Calculated properties

At the r2SCAN level, monoclinic AsIn2P [Pm] shows an arithmetic mean of the Voigt and Reuss shear moduli of 31.49 GPa, an E_Hill of 80.93 GPa, a ν (Hill average) of 0.285, an empirically estimated Vickers hardness of 4.754 GPa and a polycrystalline longitudinal sound velocity of 4.514 km/s.

According to MACE-MPA-0 (machine-learned potential), LaOH [Fddd] has an arithmetic mean of the Voigt and Reuss shear moduli of 31.59 GPa and an E_Hill of 83.90 GPa.

According to PBE, trigonal Al3As6GaIn2 [P3m1] has an arithmetic mean of the Voigt and Reuss shear moduli of 32.99 GPa, an E_Hill of 83.36 GPa, a second-order elastic constant C11 of 106.1 GPa, a second-order elastic constant C12 of 39.45 GPa and a second-order elastic constant C13 of 27.77 GPa.

According to PET-OMat-S+D3(BJ) (machine-learned potential), Bi3SbSeTe5 [Cm] has an arithmetic mean of the Voigt and Reuss shear moduli of 18.06 GPa, an E_Hill of 46.46 GPa, a ν (Hill average) of 0.286, a polycrystalline longitudinal sound velocity of 2.835 km/s, an aggregate shear-wave velocity VS of 1.552 km/s and an elastic Debye temperature θD of 161.5 K.

According to EAM (force field), tetragonal AlCo3FePd3 [P-4m2] has an arithmetic mean of the Voigt and Reuss shear moduli of 50.09 GPa, an E_Hill of 135.9 GPa, a second-order elastic constant C11 of 193.0 GPa, a second-order elastic constant C12 of 144.4 GPa, a second-order elastic constant C13 of 139.2 GPa and a second-order elastic constant C33 of 192.2 GPa.

According to r2SCAN+D3(BJ), rutile-type tellurium(IV) oxide has an arithmetic mean of the Voigt and Reuss shear moduli of 49.13 GPa, an E_Hill of 134.1 GPa, a second-order elastic constant C11 of 185.0 GPa, a second-order elastic constant C12 of 151.8 GPa, a second-order elastic constant C13 of 140.5 GPa and a second-order elastic constant C33 of 274.9 GPa. Experimentally, TeO2 (P41212) has a Young's modulus of 45 GPa. Experimentally, TeO2 (amorphous) has a shear modulus of 20.6 GPa (298 K, ultrasonic).

At the MACE-MPA-0 (machine-learned potential) level, orthorhombic Fe3Ni2Re3 [Amm2] shows an arithmetic mean of the Voigt and Reuss shear moduli of 90.33 GPa and an E_Hill of 239.0 GPa.

According to PET-MAD-S 1.6+D3(BJ) (machine-learned potential), orthorhombic Mo2NbReS8 [Imm2] has an arithmetic mean of the Voigt and Reuss shear moduli of 40.55 GPa and an E_Hill of 98.58 GPa.

According to AM05, rocksalt tin(II) selenide has an arithmetic mean of the Voigt and Reuss shear moduli of 32.39 GPa, an E_Hill of 80.92 GPa, a second-order elastic constant C11 of 141.2 GPa, a second-order elastic constant C12 of 9.97 GPa, a second-order elastic constant C44 of 19.33 GPa and a ν (Hill average) of 0.249. Experiment gives SnSe (Pnma) a Young's modulus of 26.4 GPa (ultrasonic pulse echo) and a Poisson's ratio of 0.37 (ultrasonic pulse echo). Experiment gives SnSe (α, Pnma) a shear modulus of 16 GPa.

At the PBEsol level, cristobalite-type BAsO4 [I-4] shows an arithmetic mean of the Voigt and Reuss shear moduli of 40.68 GPa, an E_Hill of 96.77 GPa, a second-order elastic constant C11 of 113.3 GPa, a second-order elastic constant C12 of -11.97 GPa and a second-order elastic constant C13 of 44.18 GPa.

According to PBEsol, orthorhombic Si5Sn [Imm2] has an arithmetic mean of the Voigt and Reuss shear moduli of 51.92 GPa and an E_Hill of 128.5 GPa.

According to PET-OMat-S (machine-learned potential), hexagonal calcium digermanide (CaGe2) [P63mc] has an arithmetic mean of the Voigt and Reuss shear moduli of 35.40 GPa, an E_Hill of 85.61 GPa, an energy difference ΔE with respect to the R-3m phase of 6.21 meV per atom, a ν (Hill average) of 0.209, a polycrystalline longitudinal sound velocity of 4.757 km/s and an aggregate shear-wave velocity VS of 2.885 km/s.